Simulation summary

ordered Zn₀.₂₅Cd₀.₇₅S (Cm, #8) was studied in GGA-PBEsol, where its V/N equals 23 Å³ per atom.
Within rev-vdW-DF2, ordered Ga₀.₅Al₀.₅N (P3m1, #156) is found to have a V/N of 11 Å³ per atom.
ordered CdS₀.₅Se₀.₅ (Cm, #8) (Cm ordering, 44% unlike pairs) was studied in Stillinger-Weber (force field), where its V/N equals 26 Å³ per atom.
Within PBEsol+D3(BJ), InGaAsSb (Pmm2, #25) (+1.5% biaxial strain parallel to (001)) is found to have a V/N of 28 Å³ per atom.